Calculations on the reaction OH* + nPrCOOH → C4H7O2* + H2O (nPrCOOH = butanoic acid) on amorphous SiO$_2$ with a methylated surface, used as a model of SiOCH, having 2.8 Si-CH$_3$ and 1.4 OH per square nanometer (surface cell area 1.45 nm², p = 10 Pa) with transition-state theory on optB88-vdW//r2SCAN+rVV10 (remark: r2SCAN+rVV10 missed its lab check on sticking probabilities; one patch of a glass that a learned potential made; the slab may have a lower form) yield an Arrhenius activation energy at 250 °C, relative to the adsorbed state of 0.79 eV, a log10(k/s⁻¹) from the adsorbed state at 250 °C of 4.5, a log10 of the back-reaction rate constant in s⁻¹ at 250 °C of 8.1 and a log10 of the fraction of impinging molecules that react at 250 °C of -3.6. With HISS, we obtain for F on O's site in amorphous InGaZnO4 of low density (5.24 g/cm³) (Fermi level at the conduction band minimum, against ½F2 and ½O2) (remark: a learned potential made the glass; not checked against measurements) a root-mean-square deviation of the formation energy from its site average, charge +1 of 0.27 eV. With r2SCAN on r2SCAN+rVV10 geometries, we obtain for intact adsorbed MoF6 on clean (111) surface of rhodium (adsorbed at an areal density of 1.01/nm²) an electron work function (EWF) with adsorbate of 6.34 eV. With one-shot HSE06 on r2SCAN+rVV10 orbitals and geometries, we obtain for an unsupported (100) nanosheet comprising 4 cationic layers of c-HfO$_2$ (Fm-3m) (pristine surface) (remark: not checked against measurements; the film left that phase as it relaxed, and what it became depends on the search; the k-mesh can miss a band edge) an average ionization potential of the two surfaces of 8.38 eV, a mean electron affinity of the two faces of 2.88 eV and a calculated energy band gap (counting any surface states) of 5.49 eV. Calculations on bis(1-dimethylamino-2-propoxo)nickel adsorbed on bare Cu(111) (molecular adsorption, coverage 0.67 nm⁻²) with r2SCAN+rVV10 (remark: partly dissociated, with a bond stretched by over 18%) yield a deformation energy of the surface of 0.26 eV, an adsorbate contribution to the deformation energy of 2.71 eV, an interaction term of the adsorption energy, with adsorbate and surface in their deformed geometries of -5.16 eV and an E$_c$^nl contribution to E$_{ads}$ of -1.17 eV. With r2SCAN+rVV10, we obtain for adsorbed BF$_3$ on bare Ru(0001) (molecular adsorption, coverage 0.99 nm⁻²) (remark: this method missed its lab check) an adsorbate binding energy E$_b$ (more negative = stronger binding) of -0.36 eV. With HSE06 on r2SCAN geometries, we obtain for the F-43m InAs host with oxygen incorporated at 3.7% of the arsenic lattice positions (6.6×10²⁰ cm⁻³) (periodically arranged neutral impurities, cell dimensions from r2SCAN+rVV10 for the undoped crystal, no spin-orbit interaction) (remark: not checked against measurements; its carriers are neither clearly free nor bound; the conduction band edge is ill-defined) a doping-induced shift of the lowest level of the split conduction band edge of -0.844 eV, a spectral weight of the lowest CBM-derived level of 53 %, an energy of the second-lowest split conduction-band-edge level in the doped crystal relative to the undoped edge of 0.598 eV and an unfolded spectral weight of the second-lowest component of the split conduction band minimum of 42 %. With LAK on r2SCAN geometries, we obtain for a Zn atom (bonded to 4 O and 1 H; to 5 O without the defect; 2.01 Å from the defect) at an O vacancy holding one H (charge +1; as H on metal; the missing O was bonded to 1 In, 2 Ga and 1 Zn; nearest metals Ga at 1.8 Å, Zn at 2.0 Å, Ga at 2.3 Å, In at 2.6 Å and In at 3.3 Å) in amorphous phase of In-Ga-Zn-O with 2:1:3 cation stoichiometry (remark: such values missed their lab check; a learned potential made the glass) a C_Q(⁶⁷Zn) of 16.6 MHz. Calculations on MoF$_4$(a) → MoF$_3$(a) + F(a) on the Si-terminated (110) face of Mo$_3$Si with harmonic transition-state theory on RPBE//rev-vdW-DF2 yield a log10 k$_b$ (s⁻¹ per site, unit coverages) at 300 °C of 6.1. With PBE0-D3(BJ), we obtain for the gas-phase reaction Si(NMe2)(OMe)3 → Si(OMe)3 + NMe2 (remark: not checked against measurements) a ΔH$_{diss}$(298 K) of the bond of 405.9 kJ mol⁻¹ and an entropy change of the reaction at 298 K and 1 bar of 194 J/(mol K). Calculations on the reaction Ga* + 3 F* + PEt3(g) → Ga vacancy + GaF3(PEt3)(g) at a top Ga atom (originally bonded to 3 F and 2 O) on fluorinated β-Ga$_2$O$_3$(010) with 11.6 F/nm² (cell area 1.37 nm²) with RPBE//r2SCAN+rVV10 (remark: not checked against measurements; the surface is metastable, as it has a lower form) yield an overall reaction energy, normalized per atom removed of 0.76 eV. Calculations on a-In-Ga-Zn-O (In:Ga:Zn = 1:4:1) containing an O_i defect (site whose q = 0 optimized structure is a peroxide, cation distances 1.96 Å (Ga) and 2.28 Å (In) for one O, 1.97 and 2.11 Å (both Ga) for the other) with HSE06 (relaxed in HSE06) (remark: a learned potential made the glass; not checked against measurements, and a related check on crystals missed; one site in one model) yield a U_eff of -1.33 eV.